First-principles data

Q: What does DFT (PBEsol) give for monoclinic B₃PAsSb (space group Cm) (remark: doubtful)?
A: The average electronic part of the relative permittivity is 10.55 and the orientationally averaged refractive index in the long-wavelength limit is 3.248.

Q: What does optB88-vdW give for an isolated sheet of ZrSe₂ (in the ZrS₂ lattice) (remark: doubtful: the gap is so narrow that the bands may be crossed or inverted)?
A: The calculated minimum direct energy gap is 1.058 eV.